When the gas-phase dissociation V(NEtMe) → V + NEtMe is calculated with r²SCAN-D4//ωB97X-D3(BJ) (remark: not checked against measurements; a ground state's spin is unsure), the bond cleavage energy at 0 K is 3.47 eV.
When the gas-phase dissociation SnEtCl2 → SnCl2 + C2H5 is calculated with B2GP-PLYP-D3(BJ)//ωB97X-D3(BJ) (remark: not checked against measurements), the bond cleavage energy at 0 K is 0.81 eV.
When the unimolecular gas-phase decomposition of FeCl(CO)₄ to FeCl(CO)₃ + CO is calculated with B2GP-PLYP-D3(BJ)//ωB97X-D3(BJ) (remark: not checked against measurements; a ground state's spin is unsure), the bond cleavage energy at 0 K is 1.25 eV.
We ran r²SCAN-D4//ωB97X-D3(BJ) on the gas-phase dissociation Sb(OEt) → Sb + OEt (remark: not checked against measurements; a structure keeps a stray imaginary mode) and found that its bond cleavage energy at 0 K is 2.38 eV.
When the gas-phase dissociation InH3(SMe2) → InH2(SMe2) + H is calculated with r²SCAN-D4//ωB97X-D3(BJ) (remark: not checked against measurements), the bond cleavage energy at 0 K is 3.01 eV.
We ran CCSD(T)//ωB97X-D3(BJ) on the TiO + F channel of gas-phase TiOF dissociation (remark: not checked against measurements; some of this molecule's thresholds have a large triples correction) and found that its bond cleavage energy at 0 K is 5.91 eV.
When the FeH(CO)₂ + H channel of gas-phase FeH₂(CO)₂ dissociation is calculated with PBE0-D3(BJ)//ωB97X-D3(BJ) (remark: not checked against measurements; a ground state's spin is unsure), the bond cleavage energy at 0 K is 2.45 eV.
We ran CCSD(T)//ωB97X-D3(BJ) on the gas-phase dissociation PtOBr → PtO + Br (remark: not checked against measurements; some of this molecule's thresholds have a large triples correction; a ground state's spin is unsure) and found that its bond cleavage energy at 0 K is 2.79 eV.
When the gas-phase dissociation Nb(NtBu)(NEt2)3 → Nb(NEt2)3 + NtBu is calculated with ωB97M-V//ωB97X-D3(BJ) (remark: not checked against measurements), the bond cleavage energy at 0 K is 5.60 eV.
We ran PBE0-D3(BJ)//ωB97X-D3(BJ) on the CBr₃ + H channel of gas-phase CHBr₃ dissociation (remark: not checked against measurements) and found that its bond cleavage energy at 0 K is 3.78 eV.
When the gas-phase dissociation n-C6H14 → CH3CHCH2CH2CH2CH3 + H (parent molecule: hexane) is calculated with ωB97M-V//ωB97X-D3(BJ) (remark: not checked against measurements), the bond cleavage energy at 0 K is 4.15 eV.
When the CO₂ + H channel of gas-phase O₂CH dissociation (parent molecule: the neutral radical of the formato ligand) is calculated with B2GP-PLYP-D3(BJ)//ωB97X-D3(BJ) (remark: not checked against measurements), the bond cleavage energy at 0 K is -0.77 eV.
When the gas-phase dissociation MeNH2 → CH3 + NH2 (parent molecule: methylamine) is calculated with r²SCAN-D4//ωB97X-D3(BJ) (remark: not checked against measurements), the bond cleavage energy at 0 K is 3.23 eV.
We ran PBE0-D3(BJ)//ωB97X-D3(BJ) on the gas-phase dissociation PtBr(CO) → PtBr + CO (remark: not checked against measurements) and found that its bond cleavage energy at 0 K is 2.76 eV.
When the gas-phase dissociation Si(nPr)Cl3 → SiCl3 + nPr is calculated with ωB97M-V//ωB97X-D3(BJ) (remark: not checked against measurements), the bond cleavage energy at 0 K is 3.95 eV.
We ran PBE0-D3(BJ)//ωB97X-D3(BJ) on the gas-phase dissociation MoCpMe(CO) → MoMe(CO) + Cp (remark: not checked against measurements; a ground state's spin is unsure) and found that its bond cleavage energy at 0 K is 3.83 eV.
We ran B2GP-PLYP-D3(BJ)//ωB97X-D3(BJ) on the gas-phase dissociation SnEt2 → SnEt + C2H5 (remark: not checked against measurements) and found that its bond cleavage energy at 0 K is 2.13 eV.
We ran r²SCAN-D4//ωB97X-D3(BJ) on the gas-phase dissociation SiClI → SiI + Cl (remark: not checked against measurements) and found that its bond cleavage energy at 0 K is 4.28 eV.
We ran ωB97M-V//ωB97X-D3(BJ) on the gas-phase dissociation SnMe2F → SnMeF + CH3 (remark: not checked against measurements) and found that its bond cleavage energy at 0 K is 1.31 eV.
We ran PBE0-D3(BJ)//ωB97X-D3(BJ) on the gas-phase dissociation HfF3(NMe2) → HfF3 + NMe2 (remark: not checked against measurements) and found that its bond cleavage energy at 0 K is 3.97 eV.
We ran CCSD(T)//ωB97X-D3(BJ) on the gas-phase dissociation nPrSH → CH3CH2CH2S + H (parent molecule: 1-propanethiol) (remark: not checked against measurements) and found that its bond cleavage energy at 0 K is 3.67 eV.
We ran B2GP-PLYP-D3(BJ)//ωB97X-D3(BJ) on the gas-phase dissociation Ga(acac) → Ga + acac (acac: acetylacetonato) (remark: not checked against measurements) and found that its bond cleavage energy at 0 K is 4.48 eV.
We ran r²SCAN-D4//ωB97X-D3(BJ) on the SBr₂ + O channel of gas-phase SOBr₂ dissociation (remark: not checked against measurements) and found that its bond cleavage energy at 0 K is 4.55 eV.
When the gas-phase dissociation GaBr3(py) → GaBr2(py) + Br (py: pyridine) is calculated with PBE0-D3(BJ)//ωB97X-D3(BJ) (remark: not checked against measurements), the bond cleavage energy at 0 K is 3.80 eV.